{"formula": "Gd:HfO2 in the antipolar Pbca phase, 12.5 cation% Gd, with compensating V_O on 3.12% of O sites", "case": "film constrained in plane to the (111) net of the polar phase, biaxially strained by -2%, own lowest-energy orientation, alloy modeled by one Hf28Gd4O62 SQS", "xc": "r²SCAN+rVV10", "average Bader charge per Gd atom [e]": 2.21, "average Bader charge per Hf atom [e]": 2.72, "average Bader charge per O atom [e]": -1.37}